Computed values

## aqueous cleavage of the Hf-O bond of Hf(OH)3-OY(OH)2(H2O) (a cluster model of doped or mixed HfO2) by HCl, 3 further explicit waters, etchant at 1 mol/L, its parts already together, a path on which the metal first binds the new group
ωB97M-V/SMD//B3LYP-D4 results
remark: this method missed its lab check; the metal has fewer neighbors than in many solids, so may react far more easily than its film; the metal may hold too few waters; ωB97M-V's barriers on metals are below measured ones; forms with a further bridge, which can be much lower, were left out
ΔE‡_elec(gas) contribution to ΔG‡ (25 °C): 21.5 kJ/mol
continuum solvation contribution to the Gibbs energy of activation at 25 °C: 52.6 kJ/mol
ΔZPE term of the free-energy barrier ΔG‡ at 25 °C: 2.9 kJ/mol
thermal correction to ΔH‡ at 25 °C (ZPE not included): -4.2 kJ/mol
entropic barrier −TΔS‡ at 25 °C: 7.0 kJ/mol

## the aqueous oxidation of the Si-Ge bond of SiH(GeH3)(SiH3)-GeH3 (a cluster model of SiGe) by HO2⁻, 3 further explicit waters, etchant at 1 mol/L, multistep oxidation
ωB97M-V/SMD//B3LYP-D4 results
remark: this method missed its lab check; ωB97M-V's barriers for Ge and SiGe are far above those from measured etch rates
ΔE‡_elec(gas) contribution to ΔG‡ (25 °C): -89.0 kJ/mol
continuum solvation contribution to the Gibbs energy of activation at 25 °C: 86.4 kJ/mol
ΔZPE term of the free-energy barrier ΔG‡ at 25 °C: 2.9 kJ/mol
thermal correction to ΔH‡ at 25 °C (ZPE not included): 2.1 kJ/mol
entropic barrier −TΔS‡ at 25 °C: 50.1 kJ/mol

## rupture of the silicon–carbon bond of the low-k organosilicate model compound Si(OSiH$_{3}$)$_{3}$-CH$_{3}$ by HF in an aqueous medium, 3 further explicit waters, etchant at 1 mol/L, direct path with no adduct
ωB97M-V/SMD//B3LYP-D4 results
remark: this method missed its lab check
ΔE‡_elec(gas) contribution to ΔG‡ (25 °C): 134.7 kJ/mol
continuum solvation contribution to the Gibbs energy of activation at 25 °C: -20.7 kJ/mol
ΔZPE term of the free-energy barrier ΔG‡ at 25 °C: 2.0 kJ/mol
thermal correction to ΔH‡ at 25 °C (ZPE not included): -3.0 kJ/mol
entropic barrier −TΔS‡ at 25 °C: 61.8 kJ/mol

## reaction of NH$_{3}$ with Si(OH)F$_{2}$–OSiH$_{3}$ (model compound for SiO$_{2}$) that cleaves the Si–O linkage in aqueous solution, 3 further explicit waters, etchant at 1 mol/L, associative path
ωB97M-V/SMD//B3LYP-D4 results
remark: this method missed its lab check
ΔE‡_elec(gas) contribution to ΔG‡ (25 °C): 58.1 kJ/mol
continuum solvation contribution to the Gibbs energy of activation at 25 °C: 18.5 kJ/mol
ΔZPE term of the free-energy barrier ΔG‡ at 25 °C: -8.9 kJ/mol
thermal correction to ΔH‡ at 25 °C (ZPE not included): -6.3 kJ/mol
entropic barrier −TΔS‡ at 25 °C: 16.5 kJ/mol

## aqueous Si(OH)$_{3}$-OGe(OH)$_{3}$ + HF reaction (Si–O cleavage, SiGe oxide cluster model), 3 further explicit waters, etchant at 1 mol/L, associative path
ωB97M-V/SMD//B3LYP-D4 results
remark: this method missed its lab check
ΔE‡_elec(gas) contribution to ΔG‡ (25 °C): -44.7 kJ/mol
continuum solvation contribution to the Gibbs energy of activation at 25 °C: 23.4 kJ/mol
ΔZPE term of the free-energy barrier ΔG‡ at 25 °C: 11.9 kJ/mol
thermal correction to ΔH‡ at 25 °C (ZPE not included): -3.6 kJ/mol
entropic barrier −TΔS‡ at 25 °C: 60.9 kJ/mol

## In–P bond cleavage in In(OH)$_{2}$(H$_{2}$O)-PH$_{2}$ (InP cluster model) by acetic acid in aqueous solution, 3 further explicit waters, etchant at 1 mol/L, a path on which the metal first binds the new group
ωB97M-V/SMD//B3LYP-D4 results
remark: this method missed its lab check; the metal has fewer neighbors than in many solids, so may react far more easily than its film; the metal may hold too few waters; ωB97M-V's barriers on metals are below measured ones
ΔE‡_elec(gas) contribution to ΔG‡ (25 °C): 150.0 kJ/mol
continuum solvation contribution to the Gibbs energy of activation at 25 °C: -36.6 kJ/mol
ΔZPE term of the free-energy barrier ΔG‡ at 25 °C: -14.7 kJ/mol
thermal correction to ΔH‡ at 25 °C (ZPE not included): -2.1 kJ/mol
entropic barrier −TΔS‡ at 25 °C: 4.8 kJ/mol

## acidic hydrolysis of SiH$_{3}$-F with H$_{3}$O⁺ in aqueous solution (Si–F bond scission), 3 further explicit waters, etchant at 1 mol/L, associative path
ωB97M-V/SMD//B3LYP-D4 results
remark: this method missed its lab check; probably too high, as the hydronium must stay beside the bond
ΔE‡_elec(gas) contribution to ΔG‡ (25 °C): 22.2 kJ/mol
continuum solvation contribution to the Gibbs energy of activation at 25 °C: 6.5 kJ/mol
ΔZPE term of the free-energy barrier ΔG‡ at 25 °C: 0.5 kJ/mol
thermal correction to ΔH‡ at 25 °C (ZPE not included): -0.3 kJ/mol
entropic barrier −TΔS‡ at 25 °C: 43.2 kJ/mol

## aqueous-phase oxidative attack of H$_{2}$O$_{2}$ on the Ge–Ge bond of a Ge(OH)$_{3}$-GeH$_{3}$ cluster representing germanium, 3 further explicit waters, etchant at 1 mol/L, multistep oxidation
ωB97M-V/SMD//B3LYP-D4 results
remark: this method missed its lab check; ωB97M-V's barriers for Ge and SiGe are far above those from measured etch rates
ΔE‡_elec(gas) contribution to ΔG‡ (25 °C): -47.6 kJ/mol
continuum solvation contribution to the Gibbs energy of activation at 25 °C: 109.3 kJ/mol
ΔZPE term of the free-energy barrier ΔG‡ at 25 °C: 4.8 kJ/mol
thermal correction to ΔH‡ at 25 °C (ZPE not included): -4.6 kJ/mol
entropic barrier −TΔS‡ at 25 °C: 63.2 kJ/mol

## the aqueous cleavage of the Si-F bond of Si(SiH3)3-F (a cluster model of silicon after a halogen's etch) by water (helped by F⁻), 3 further explicit waters, etchant at 1 mol/L, associative path
ωB97M-V/SMD//B3LYP-D4 results
remark: this method missed its lab check
ΔE‡_elec(gas) contribution to ΔG‡ (25 °C): 22.6 kJ/mol
continuum solvation contribution to the Gibbs energy of activation at 25 °C: 28.6 kJ/mol
ΔZPE term of the free-energy barrier ΔG‡ at 25 °C: -2.7 kJ/mol
thermal correction to ΔH‡ at 25 °C (ZPE not included): -6.0 kJ/mol
entropic barrier −TΔS‡ at 25 °C: 12.9 kJ/mol

## Si-N bond breaking by acid hydrolysis (H$_{3}$O⁺ in water, Si3N4 cluster model SiF$_{3}$-NHSiH$_{3}$), 3 further explicit waters, etchant at 1 mol/L, associative path
ωB97M-V/SMD//B3LYP-D4 results
remark: this method missed its lab check; probably too high, as the hydronium must stay beside the bond; ωB97M-V's Si-N barriers are far below those from measured etch rates
ΔE‡_elec(gas) contribution to ΔG‡ (25 °C): 13.3 kJ/mol
continuum solvation contribution to the Gibbs energy of activation at 25 °C: -25.3 kJ/mol
ΔZPE term of the free-energy barrier ΔG‡ at 25 °C: 5.1 kJ/mol
thermal correction to ΔH‡ at 25 °C (ZPE not included): -6.3 kJ/mol
entropic barrier −TΔS‡ at 25 °C: 66.1 kJ/mol

## Ge-Ge bond cleavage by F⁻ in the germanium cluster model GeH(GeH$_{3}$)$_{2}$-GeH$_{3}$ in water, 3 further explicit waters, etchant at 1 mol/L, direct path with no adduct
ωB97M-V/SMD//B3LYP-D4 results
remark: this method missed its lab check; ωB97M-V's barriers for Ge and SiGe are far above those from measured etch rates
ΔE‡_elec(gas) contribution to ΔG‡ (25 °C): 43.1 kJ/mol
continuum solvation contribution to the Gibbs energy of activation at 25 °C: 73.8 kJ/mol
ΔZPE term of the free-energy barrier ΔG‡ at 25 °C: -10.4 kJ/mol
thermal correction to ΔH‡ at 25 °C (ZPE not included): 1.1 kJ/mol
entropic barrier −TΔS‡ at 25 °C: 52.1 kJ/mol

## the aqueous cleavage of the In-P bond of In(OH)2(H2O)-PH2 (a cluster model of InP) by HCl, 3 further explicit waters, etchant at 1 mol/L, its parts already together, a path on which the metal first binds the new group
ωB97M-V/SMD//B3LYP-D4 results
remark: this method missed its lab check; the metal has fewer neighbors than in many solids, so may react far more easily than its film; the metal may hold too few waters; ωB97M-V's barriers on metals are below measured ones
ΔE‡_elec(gas) contribution to ΔG‡ (25 °C): 117.6 kJ/mol
continuum solvation contribution to the Gibbs energy of activation at 25 °C: -17.7 kJ/mol
ΔZPE term of the free-energy barrier ΔG‡ at 25 °C: -11.7 kJ/mol
thermal correction to ΔH‡ at 25 °C (ZPE not included): -3.8 kJ/mol
entropic barrier −TΔS‡ at 25 °C: 9.6 kJ/mol